First-principles data

Formula  Space group  System  Functional  Remark  Calculated band-gap energy [eV]
Al6 C3 N2  R-3m, rhombohedral  at 3 GPa  r2SCAN+rVV10  -  0.0
Cr5 Ni1  Cmmm, orthorhombic  -  PBEsol+DMFT  -  0.0
Ba2 Ca1 S3  P-3m1, trigonal  on the lattice of Ba2SrS3  HSE  -  3.2
C₄H₆  C2/m, monoclinic  -2.25% biaxial strain in the (001) plane  r2SCAN+D3(BJ)  doubtful  5.2